Mo(CO)6 adsorbed on a full inhibitor layer of diethyl sulfide (bound by Et2S → C2H5S* + C2H5*; 2.2 per nm²), less one molecule per cell, on pristine TiN(100) (surface cell area 1.78 nm²) was studied in r²SCAN+rVV10 (remark: not checked against measurements; the inhibitors move aside, over an unknown barrier), where its adsorption energy for molecular (undissociated) adsorption, negative if favourable equals -1.23 eV.

The reaction [C6H13F3NSi]* + Hf(NMe2)4 → NMe2* + [C6H13F3NSi]Hf(NMe2)3* (Hf(NMe2)4 = tetrakis(dimethylamido)hafnium) at a full inhibitor layer of (dimethylamino)dimethyl(3,3,3-trifluoropropyl)silane (bound by SiMe2(C2H4CF3)(NMe2) → SiC6H13NF3* + CH3*; 1.3 per nm²) on clean (110) surface of tungsten (1.48 nm² supercell, gas pressure 10 Pa) was studied in transition-state theory on r²SCAN+rVV10 (remark: not checked against measurements; an unconfirmed saddle; the reference layer relaxed to a lower form; with estimated vibrations), where its log10 of the forward prefactor in s⁻¹ at 250 °C, with the adsorbed state as the initial state equals 8.5 and its log10 of the rate constant from the adsorbed state in s⁻¹ at 250 °C equals -15.0.

H2 adsorbed on amorphous HfO$_2$ with 6.7 OH per nm² plus the O-WF$_5$* groups left by O-H* + WF$_6$ → O-WF$_5$* + HF (1.19 nm² supercell, gas pressure 10 Pa) was studied in transition-state theory on HSE06-D3(BJ)//r²SCAN+rVV10 (remark: not checked against measurements; one patch of a glass that a learned potential made; the precursor's own reaction is doubtful), where its log10 of the equilibrium fractional coverage of the molecular (non-dissociated) precursor state at 250 °C, ignoring its reactions equals -7.8.

The reaction Mo(CO)6 → MoC6O6(NH2)* (in which the surface's Si-N bond parts, with what it took from the surface in brackets) on α-cristobalite SiO$_2$(101) with a surface NH$_2$ density of 4.9 nm⁻² (1.63 nm² supercell, gas pressure 10 Pa) was studied in transition-state theory on rev-vdW-DF2//r²SCAN+rVV10 (remark: this method missed its lab check on sticking probabilities; the slab has a lower form; the surface is metastable, as it has a lower form; with estimated vibrations), where its log10 of the rate constant from the adsorbed state in s⁻¹ at 250 °C equals -0.6.